## YPd7 (Fm-3m, #225), neutral missing Y atom (VY), 32-atom cell, Pd-rich
r2SCAN+SOC results
remark: doubtful: it includes the strain energy of another functional's geometry
E_f: 0.9 eV